Task: estimate the r²SCAN result for NbW2SnSi5 (Cm).
Answer: ρ 8.964 g cm⁻³, ⟨dNN⟩ 2.629 Å, a-axis length 8.764 Å, cell length b 3.277 Å, c-axis lattice parameter 10.00 Å and β angle of the conventional unit cell 111.8 degrees

Q: What does GGA-PBEsol give for rhombohedral HfCrNO (R3m, #160)?
A: The ρ is 10.60 g cm⁻³, the ⟨dNN⟩ is 2.077 Å, the a-axis length is 3.108 Å, the c-axis lattice parameter is 14.63 Å and the avg. NN distance at the Cr site (6 neighbors) is 2.169 Å.

Task: estimate the GGA-PBE result for monoclinic LuGa2AlO6 (Cm, #8).
Answer: ρ 5.869 g cm⁻³, ⟨dNN⟩ 1.865 Å, a-axis length 11.72 Å, cell length b 3.226 Å, c-axis lattice parameter 7.006 Å and β angle of the conventional unit cell 110.9 degrees

Task: estimate the GGA-PBE result for Ba2ZnS3 (P-6).
Answer: ρ 3.319 g cm⁻³, ⟨dNN⟩ 2.550 Å, a-axis length 7.426 Å, c-axis lattice parameter 4.571 Å and avg. NN distance at the Zn site (3 neighbors) 2.278 Å
When Ba2ZnS3 (orthorhombic, Pnma) is measured, the density is 4.5 g/cm³ (experimental).

Task: estimate the GGA-PBE result for orthorhombic VSi (Amm2, #38).
Answer: ρ 4.968 g cm⁻³, ⟨dNN⟩ 2.531 Å, a-axis length 3.882 Å, cell length b 3.003 Å, c-axis lattice parameter 4.532 Å and smallest separation between any vanadium atom and another atom 2.531 Å

Task: estimate the GGA-PBEsol result for rhombohedral Bi2CrFeO6 (R3, #146) (remark: not the ground state).
Answer: ρ 8.643 g cm⁻³, ⟨dNN⟩ 2.039 Å, a-axis length 5.525 Å, c-axis lattice parameter 13.56 Å and avg. NN distance at the Cr site (6 neighbors) 1.972 Å

Task: estimate the GGA-PBEsol result for ScTaC2 (Imma).
Answer: ρ 9.132 g cm⁻³, ⟨dNN⟩ 2.222 Å, a-axis length 6.337 Å, cell length b 9.011 Å and c-axis lattice parameter 6.367 Å

Task: estimate the rev-vdW-DF2 result for trigonal SnHf3Se2Te6 (P3m1, #156).
Answer: ρ 7.510 g cm⁻³, ⟨dNN⟩ 2.862 Å, a-axis length 3.856 Å, c-axis lattice parameter 27.10 Å and avg. NN distance at the Sn site (6 neighbors) 2.935 Å

Q: What does GGA-PBEsol give for rhombohedral V2PtNiSi2 (R3m, #160)?
A: The ρ is 7.800 g cm⁻³, the ⟨dNN⟩ is 2.358 Å, the a-axis length is 3.958 Å, the c-axis lattice parameter is 19.39 Å and the avg. NN distance at the Pt site (8 neighbors) is 2.479 Å.

Q: What does GGA-PBEsol give for zinc-blende ZnS (+2% isotropic strain within the (001) plane)?
A: The ρ is 4.145 g cm⁻³, the ⟨dNN⟩ is 2.333 Å, the minimum first-shell distance around S is 2.333 Å, the longest S bond length in the first coordination shell is 2.333 Å and the ε⊥ (normal to the (001) plane) is -2.472 %.
When unstrained ZnS (zinc blende, F-43m) is measured, the density is 4.1 g/cm³ (average for mineral).

Task: estimate the GGA-PBE result for orthorhombic ordered K0.75Rb0.25F (Cmmm, #65).
Answer: ρ 2.781 g cm⁻³, ⟨dNN⟩ 2.726 Å, a-axis length 7.784 Å, cell length b 11.00 Å, c-axis lattice parameter 3.887 Å and avg. NN distance at the K site (6 neighbors) 2.734 Å

Task: estimate the GGA-PBE result for trigonal Au3Bi2PS6 (P-3m1, #164).
Answer: ρ 8.287 g cm⁻³, ⟨dNN⟩ 2.712 Å, a-axis length 3.914 Å, c-axis lattice parameter 18.61 Å and avg. NN distance at the Au site (6 neighbors) 2.716 Å